Calculated properties

Crystal  Symmetry  Method  Remark  Result
Ca2AgTaO6  P21/m  G0W0 with the Bethe-Salpeter equation (from r²SCAN)  -  lowest direct excitonic transition energy from G₀W₀ and the Bethe–Salpeter equation 1.69 eV; calculated E_b of the optical-gap exciton 0.45 eV
ScInTe3  Cmc21  G0W0 with the Wannier-Mott model (from r²SCAN)  with the binding by the Wannier-Mott model  lowest direct excitonic transition energy from G₀W₀ and the Bethe–Salpeter equation 1.54 eV
arsenopyrite (iron arsenic sulfide)  -  G0W0 with the Wannier-Mott model (from r²SCAN)  with the binding by the Wannier-Mott model  lowest direct excitonic transition energy from G₀W₀ and the Bethe–Salpeter equation 0.96 eV
AgGaTe2  I-42d  G0W0 with the Wannier-Mott model (from r²SCAN)  -  lowest direct excitonic transition energy from G₀W₀ and the Bethe–Salpeter equation 1.22 eV